We ran DFT-HSE06 on orthorhombic Ge2 Mo1 V1 Zr1 (space group Pmc2<sub>1</sub>, #26) and found that its density of states within about 0.4 eV of the Fermi level is 0.502 states/eV per atom, its shear modulus (Hill average) is 94.19 GPa, its Young's modulus (Hill average) is 239.7 GPa, its highest zone-centre vibration of the computed cell is 314.4 cm⁻¹, its energy of mixing from V2MoGe2 and Zr2MoGe2 in the P4/mbm structure is 77.98 meV/atom and its Poisson's ratio (Hill average) is 0.272. We ran TM on Zn replacing In in cubic Ag1 Cu1 In1 Mg1 (space group F-43m, #216) (1 of 8 replaced) and found that its density of states within about 0.4 eV of the Fermi level is 0.227 states/eV per atom. When S substituting for N (site 3 of 3) in Ti2Nb2CN3 (space group P4mm) (1 in 12) is calculated with SG4, the density of states within about 0.4 eV of the Fermi level is 0.444 states/eV per atom. When Al replacing Ge (site 1 of 5) in orthorhombic C1 Ge7 (space group Pmm2, #25) (1 of 56 replaced) is calculated with DFT-PBEsol, the density of states within about 0.4 eV of the Fermi level is 0.103 states/eV per atom. We ran r2SCAN+rVV10 on PtAuAg2 (space group Pmm2) and found that its density of states within about 0.4 eV of the Fermi level is 0.339 states/eV per atom. When monoclinic Ga6 S6 Se2 Te1 (space group C2/m, #12) is calculated with DFT (LDA), the density of states within about 0.4 eV of the Fermi level is 0.231 states/eV per atom. We ran DFT-HSE06 on monoclinic Fe1 Ir2 Ni8 (space group C2/m, #12) and found that its density of states within about 0.4 eV of the Fermi level is 0.372 states/eV per atom, its spin polarisation near the Fermi level is -34.34 % and its largest spin moment on one atom is 3.471 μB. We ran optB88-vdW on Pb replacing Ta in rhombohedral Mo6 Ta1 (space group R-3, #148) (1 of 5 replaced) and found that its density of states within about 0.4 eV of the Fermi level is 0.618 states/eV per atom. We ran DFT (LDA) on tetragonal Ag1 Ru1 Sc4 (space group P4/mmm, #123) and found that its density of states within about 0.4 eV of the Fermi level is 1.261 states/eV per atom. When Se substituting for F (2-fold site) in PdAgF4 (space group C2/c) (1 in 16) is calculated with DFT-HSE06, the density of states within about 0.4 eV of the Fermi level is 0.136 states/eV per atom. We ran DFT-PBEsol on monoclinic As1 Ga4 N2 P1 (space group Cm, #8) and found that its density of states within about 0.4 eV of the Fermi level is 0.104 states/eV per atom. When Mo replacing Sc (5-fold site) in hexagonal Sc5 Te3 (space group P6<sub>3</sub>/mcm, #193) (1 of 20 replaced) is calculated with DFT-PBEsol, the density of states within about 0.4 eV of the Fermi level is 0.863 states/eV per atom. We ran r2SCAN+SOC on Pd replacing Cu (site 1 of 3) in trigonal Ag1 Al6 Cu3 (space group P3m1, #156) (1 of 12 replaced) and found that its density of states within about 0.4 eV of the Fermi level is 0.242 states/eV per atom. We ran DFT-r2SCAN on Co replacing Ni in cubic Ni1 Pt1 V6 (space group Pm-3, #200) (1 of 4 replaced) and found that its density of states within about 0.4 eV of the Fermi level is 1.170 states/eV per atom. When trigonal S3 Se1 Sn1 Ta1 (space group P3m1, #156) is calculated with r2SCAN+D3(BJ)-ATM, the density of states within about 0.4 eV of the Fermi level is 0.287 states/eV per atom. When a neutral Mg vacancy in half-Heusler MgCuSb (24-atom simulation cell) is calculated with DFT-r2SCAN, the density of states within about 0.4 eV of the Fermi level is 0.206 states/eV per atom. We ran DFT-r2SCAN on V substituting for Ti in TiMnGa4 (space group P4/mmm) (1 in 4) (remark: doubtful: the cells may be in different spin or electronic states, so their differences needn't come from the stated change) and found that its density of states within about 0.4 eV of the Fermi level is 0.426 states/eV per atom and its net spin moment of the cell is 3.541 μB. We ran DFT-PBEsol on Pd substituting for Pt in PtZn7 (space group Fm-3m) (12.5% Pd) (remark: doubtful) and found that its density of states within about 0.4 eV of the Fermi level is 0.240 states/eV per atom. We ran DFT-PBEsol on orthorhombic Au4 Ba2 Ga3 Zn1 (space group C222, #21) and found that its density of states within about 0.4 eV of the Fermi level is 0.532 states/eV per atom. When neutral antisite Sn on the Ag sublattice in tetragonal Ag1 Sb5 Sn4 (space group I4/mmm, #139) (50-atom simulation cell) is calculated with vdW-DF, the density of states within about 0.4 eV of the Fermi level is 0.474 states/eV per atom. When a neutral Ar interstitial defect in hexagonal Al1 C2 Ge1 Nb4 (space group P-6m2, #187) (32-atom simulation cell) is calculated with DFT-PBEsol, the density of states within about 0.4 eV of the Fermi level is 0.436 states/eV per atom. We ran DFT-PBEsol on Zr5Ni2 (space group P-1) and found that its density of states within about 0.4 eV of the Fermi level is 1.185 states/eV per atom. We ran DFT-r2SCAN on neutral antisite Cu on the Hf sublattice in cubic Al1 Cu4 Hf1 (space group F-43m, #216) (48-atom simulation cell) and found that its density of states within about 0.4 eV of the Fermi level is 0.330 states/eV per atom. When tetragonal Al2 Cu1 Sc3 (space group P4/mmm, #123) is calculated with WC, the density of states within about 0.4 eV of the Fermi level is 0.708 states/eV per atom.